Calculated properties

We ran r2SCAN on DyAuPb [F-43m] (remark: 4f levels left out) and found that its calculated electronic band gap is 0.00 eV.
When C30H28N4 [P-1, #2] is calculated with HSE06, the calculated electronic band gap is 3.95 eV.
We ran HSE06 on CsLaIn2Br6 [R3] and found that its calculated electronic band gap is 3.81 eV.
We ran HSE06 on C16H12BrNO2 [P-1, #2] and found that its calculated electronic band gap is 3.74 eV.
When Li2PtAl [F-43m, #216] is calculated with r2SCAN, the calculated electronic band gap is 0.00 eV.
We ran HSE06 on MgTaOsAl [F-43m, #216] and found that its calculated electronic band gap is 1.06 eV.
We ran HSE06 on LaTaO4 [Cmc21, #36] and found that its calculated electronic band gap is 4.95 eV.
We ran HSE06 on Rb2AgVS4 [Fddd, #70] and found that its calculated electronic band gap is 2.36 eV.
When Sr2HgSb2 [Cmc21, #36] is calculated with HSE06, the calculated electronic band gap is 0.64 eV.
When AgAuO2 [P21/c] is calculated with HSE06, the calculated electronic band gap is 1.82 eV.
We ran HSE06 on Y5RhS4 [I4/mmm] and found that its calculated electronic band gap is 0.00 eV.
We ran HSE06 on La2ScRhO6 [P21/c, #14] and found that its calculated electronic band gap is 3.60 eV.